Calculated properties

## monoclinic Al2Ga2GeAs2Se in C2
DFT (PBEsol) results
B0: 64 GPa

## MgZnO2 in R3m, -1.5% uniaxial strain along [11-20]
DFT (r2SCAN) results
average Poisson strain: 0.503 %

## cubic MoCu2 in Fd-3m
DFT (r2SCAN) results
electronic DOS in a window of about ±0.2 eV centered on the Fermi energy: 0.832 states/eV per atom
Drude plasma energy ħω_p averaged over directions: 4.259 eV

## Hf3Zr in Pm-3m
SOGGA results
average volume per atom: 21.6 Å^3/atom

## Al5N2P3 in R3m, -2.4% uniaxial strain along [11-20], other dimensions held
HISS results
computed electronic band gap: 0.97 eV

## tetragonal Ba2RuRhSi2 in P-4m2
PET-MAD-S 1.6 (machine-learned potential) results
B0: 44 GPa

## AlInSi2O7 in C2
SevenNet-l3i5 (machine-learned potential) results
shear modulus (VRH average): 63.56 GPa
Young's modulus E in the Hill approximation: 169.0 GPa
highest Γ-point phonon frequency of the simulation cell: 1057 cm-1
ΔH_mix relative to In2Si2O7 (C2/m) and Al2Si2O7 (C2/m): -4.297 meV per atom
Poisson's ratio (Voigt–Reuss–Hill average): 0.329
polycrystalline longitudinal sound velocity: 7.667 km s⁻¹

## rhombohedral Pb3ZnSe2Te2 in R3m
hybrid DFT (HSE06) results
density ρ: 7.530 g cm⁻³
average nearest-neighbor distance: 2.905 Å
cell parameter a: 4.344 Å
cell parameter along the c axis: 44.54 Å
average Zn-site bond length (6 nearest neighbors): 2.961 Å

## rhombohedral ordered In0.625Ga0.375As in R3m, at the lattice parameters of In5Ga3P8
DFT (r2SCAN) results
average nearest-neighbor distance: 2.457 Å
average As-site bond length (4 nearest neighbors): 2.489 Å

## tetragonal ordered Mg0.75Zn0.25O in I-42m
hybrid DFT (HSE06) results
computed electronic band gap: 4.49 eV

## tetragonal AgCu5 in P4/mmm
hybrid DFT (HSE06) results
wavenumber of the lowest-lying optical phonon at the Brillouin zone centre (negative if imaginary): 72.81 cm-1

## trigonal Pb2CdSTe2 in P-3m1
DFT (PBEsol) results
E_form: -0.39 eV atom⁻¹

## orthorhombic Au4CuAl in Cmmm
DFT (r2SCAN) results
electronic DOS in a window of about ±0.2 eV centered on the Fermi energy: 0.291 states/eV per atom
Drude plasma energy ħω_p averaged over directions: 7.834 eV
directionally averaged resistivity–mean free path product: 9.337 10⁻¹⁶ Ω m²

## tetragonal B4PAsSb2 in I-42m, (001) plane strained biaxially by +1.5%
PBEsol on HSE06 bands with spin–orbit coupling results
remark: doubtful
orientation-averaged electron mobility at 300 K: 1170 cm²/(V s)
mean μe in the strained plane at 300 K: 1653 cm²/(V s)
out-of-plane electron mobility at 300 K under in-plane strain: 205.7 cm²/(V s)
direction-averaged hole drift mobility at 300 K: 2246 cm²/(V s)
⟨μh⟩ in the strained plane (300 K): 2223 cm²/(V s)
μp normal to the strained plane at 300 K: 2291 cm²/(V s)

## Co2Al3Si in Pn-3m
DFT (r2SCAN) results
average volume per atom: 14.1 Å^3/atom

## TaVSn2 in Imm2
rev-vdW-DF2 results
electronic DOS in a window of about ±0.4 eV centered on the Fermi energy: 0.707 states/eV per atom

## MgYPt2 in P4/mmm
r2SCAN+SOC results
average volume per atom: 18.5 Å^3/atom

## orthorhombic In2S2BrI in Pmm2
rVV10 results
E_form: -0.79 eV atom⁻¹

## orthorhombic Ca2Cu2In in Immm
DFT (PBEsol) results
remark: without LO-TO splitting
top zone-centre optical mode: 196 cm-1

## tetragonal Ti5MoCo4 in P4/mmm, (110) plane strained biaxially by -0.75%
EAM (force field) results
strain energy: 1.310 meV per atom
mean in-plane normal stress in the tension-positive convention: -1.933 GPa

## cubic Zr3ZnC in Pm-3m
r2SCAN+rVV10 results
electronic DOS in a window of about ±0.2 eV centered on the Fermi energy: 0.463 states/eV per atom

## tetragonal Ge4SSe2Te in P4mm
DFT-LDA results
average volume per atom: 22.0 Å^3/atom

## rhombohedral SrPd2In in R-3m
MACE-MPA-0 (machine-learned potential) results
remark: without LO-TO splitting
top zone-centre optical mode: 164 cm-1

## Cs2O8IBr in I-4m2
sX-LDA results
remark: doubtful: the cell and its end members may not have kept one structure
ΔH_mix relative to CsO4Br (I41/amd) and CsO4I (I41/amd): 1.127 meV per atom

## Ti2AgAl3 in Cmmm, +0.75% biaxial strain in the (010) plane
DFT (PBEsol) results
remark: without LO-TO splitting
top zone-centre optical mode: 330 cm-1

## rhombohedral ordered Sn0.6Ge0.2Si0.2 in R3m, under +1.8% shear between [1-100] and [0001]
HISS results
computed electronic band gap: 0.28 eV

## Ti3Os in Immm
DFT (PBEsol) results
electronic DOS in a window of about ±0.2 eV centered on the Fermi energy: 1.092 states/eV per atom
average electron speed at the Fermi level: 2.754 10⁵ m/s
shear modulus (VRH average): 86.08 GPa
Young's modulus E in the Hill approximation: 220.9 GPa
Poisson's ratio (Voigt–Reuss–Hill average): 0.283
polycrystalline longitudinal sound velocity: 5.606 km s⁻¹

## rhombohedral Ti3Ga2 in R-3m
DFT (r2SCAN) results
magnetic moment: 0.27 μB per atom

## hexagonal MoN2 in P-6m2
DFT (r2SCAN) results
wavenumber of the lowest-lying optical phonon at the Brillouin zone centre (negative if imaginary): 572.0 cm-1
mean κ_lat (T = 300 K): 156.6 W/(m·K)
lattice thermal conductivity κ⊥ (normal to c) at 300 K: 144.5 W/(m·K)
κL,c(300 K): 180.8 W/(m·K)
mean phonon thermal conductivity κph at 300 K, excluding phonon-isotope scattering: 214.8 W/(m·K)

## orthorhombic AgC2N3 in Pnma
GW (G0W0 from PBE) results
computed Eg (direct): 5.565 eV

## orthorhombic InGaAsSb in Pmm2
DFT-LDA results
computed electronic band gap: 0.00 eV

## B1 ZrN
DFT-LDA results
electronic DOS in a window of about ±0.2 eV centered on the Fermi energy: 0.315 states/eV per atom
average electron speed at the Fermi level: 10.66 10⁵ m/s